Computed values

[optB88-vdW+U] CaMn₂NAs [Cmcm]: largest on-site spin moment = 4.078 μB
[mBEEF] VAl4O7 [Cmcm], Ta substituting for V, 1 in 4: largest on-site spin moment = 2.716 μB
[HSE06] Ti₃VO₆ [Pm]: largest on-site spin moment = 1.781 μB
[PBEsol+U] LiMgFeO₃ [C2]: largest on-site spin moment = 4.305 μB